Calculated properties

When ordered Mn₂Zr₀.₅Ti₀.₅Se₄ in P1̄, #2 is calculated with PBEsol, the formation energy is -0.7 eV/atom.
When Sr2HfBiO6 in P21/c is calculated with MACE-MPA-0 (machine-learned potential), the formation energy is -2.8 eV/atom.
We ran PBEsol on MgTaPt₂ in P4/mmm, #123 and found that its formation energy is -0.8 eV/atom.
When Cs₂As₂P in Fmmm, #69 is calculated with r²SCAN, the formation energy is -0.6 eV/atom.
We ran r²SCAN on ordered HgSe₀.₂Te₀.₈ in Cm, #8 and found that its formation energy is -0.2 eV/atom.
We ran HSE06 on ordered Sr₀.₅Ca₀.₅S in I4₁/amd, #141 and found that its formation energy is -2.3 eV/atom.
We ran HSE06 on MoPt4 in I4/mmm (remark: doubtful: it includes the strain energy of another functional's geometry) and found that its formation energy is -0.2 eV/atom.
When RbSnTe₂S in P1̄, #2 is calculated with optB88-vdW (remark: doubtful: it includes the strain energy of another functional's geometry), the formation energy is -0.6 eV/atom.
When IrBiP in P21/c is calculated with HSE06 (remark: doubtful: it includes the strain energy of another functional's geometry), the formation energy is -0.5 eV/atom.
When ordered Cs₁.₅Rb₀.₅PdH₂ in Amm2, #38 is calculated with N12, the formation energy is -0.1 eV/atom.
When Mg₂Sc₂Zr in I4/mmm, #139 is calculated with PET-OMAD-S (machine-learned potential), the formation energy is 0.0 eV/atom.
When ordered TaMo₀.₇₅W₀.₂₅N in I4mm, #107 is calculated with PBEsol, the formation energy is -0.9 eV/atom.
We ran GAM on MgYAl₄ in P3̄m1, #164 (remark: doubtful: it includes the strain energy of another functional's geometry) and found that its formation energy is -0.1 eV/atom.
We ran PET-OMat-S (machine-learned potential) on Hg8S6TeSe in Pm and found that its formation energy is -0.1 eV/atom.
When BaPt2P3 in P21/c is calculated with r²SCAN, the formation energy is -1.0 eV/atom.
When ordered Zr₂N₂Te₀.₇₅Se₀.₂₅ in Imm2, #44 is calculated with PBEsol, the formation energy is -1.6 eV/atom.
We ran MACE-MPA-0 (machine-learned potential) on Hf2SnSe5Te in Cm (remark: doubtful: it includes the strain energy of another functional's geometry) and found that its formation energy is -0.9 eV/atom.
We ran r²SCAN+rVV10 on La3MnGaS7 in P63 (remark: not the ground state) and found that its formation energy is -2.1 eV/atom.
When Sn₂Ag₃AuIn₂Bi₂ in P3m1, #156 is calculated with PET-MAD-S 1.6 (machine-learned potential), the formation energy is 0.1 eV/atom.
When Ir4Co in I4/m is calculated with HSE06 (remark: doubtful: it includes the strain energy of another functional's geometry), the formation energy is -0.1 eV/atom.
We ran PBEsol on Fe6Co in R-3 and found that its formation energy is 0.0 eV/atom.
We ran rSCAN on BaIn₂O₄ in P2₁/m, #11 and found that its formation energy is -2.2 eV/atom.
When WMo₂S₅Te in Cm, #8 is calculated with HSE06+D3(BJ) (remark: doubtful: it includes the strain energy of another functional's geometry), the formation energy is -0.9 eV/atom.
When Pb₃Sn₃Se₂Te₄ in C2/m, #12 is calculated with HSE06, the formation energy is -0.4 eV/atom.